Simulation summary

CaWO$_4$(101) covered by Al(111)
functional: r2SCAN+rVV10 with HSE06 band edges
remark: this method failed a lab check: a barrier's change between two metals on one substrate
electron injection barrier: 0.978 eV
hole injection barrier: 4.60 eV

BaTe(100)/Si(100) interface
functional: r2SCAN+rVV10
W$_{sep}$: 0.671 J m-2
shortest distance across the interface: 2.61 Å
interfacial dipole energy: -1.71 eV

AsTeSe2 [P1]
functional: r2SCAN+D4
formation energy per atom: -0.04 eV per atom

BeO(10$\bar{1}$0)/BaTe$_3$(100) heterojunction
functional: r2SCAN+rVV10 with HSE06 band edges
valence band offset (film relative to the substrate): -2.83 eV
conduction band offset (film relative to the substrate): 5.38 eV